When Sc₂MgSeS₂Te (P1, triclinic) is calculated with r2SCAN, the effective mass of electrons is 1.32 m_0.
When ZnLa₂BaTe₅ (I4/mcm, tetragonal) is calculated with r2SCAN, the effective mass of electrons is 0.42 m_0.
We ran r²SCAN+D3(BJ) on Mg₅CdS₅Se (P3m1, trigonal) and found that its effective mass of electrons is 0.30 m_0.
When ordered Ge₀.₈Sn₀.₂Te (R3̄m, rhombohedral) is calculated with HLE17 (remark: doubtful), the effective mass of electrons is 0.09 m_0.